First-principles data

## amorphous phase of InGaZnO$_4$ (270 K/ps quench), In atom (neighbours O at 2.01, 2.06, 2.14, 2.26, 2.36 and 2.51 Å; nearest metal Ga at 3.01 Å; 5.23 Å from the defect) at an O vacancy (charge +1; the missing O was bonded to 2 Ga and 1 Zn; nearest metals Ga at 1.8 Å, Ga at 2.0 Å, Zn at 2.5 Å, Zn at 3.1 Å and In at 3.3 Å)
r²SCAN results
remark: not checked against measurements; a learned potential made the glass; this method's Ga and In couplings were 30 to 70% too small in two measured radicals; the isotropic part lacks core polarization; this form is never the stable one in HSE06
isotropic hyperfine constant A$_{iso}$ of ¹¹⁵In: 39.2 MHz
weakest principal hyperfine coupling to the indium-115 nucleus: 38.2 MHz
¹¹⁵In hyperfine coupling tensor principal component (intermediate in magnitude): 38.5 MHz
largest-magnitude eigenvalue of the In-115 hyperfine matrix: 40.9 MHz